Computed values

PBEsol gives the Mg interstitial in zincblende AlP (in the q = +2 charge state) a separation between the magnesium atom and each of its 4 nearest phosphorus atoms of 2.42 Å, a spring constant along the Mg–P axis for each of the 4 nearest P atoms of 5.2 eV/Å², a separation between the magnesium atom and each of its 6 nearest aluminum atoms of 2.87 Å and a spring constant along the Mg–Al axis for each of the 6 nearest Al atoms of 2.3 eV/Å².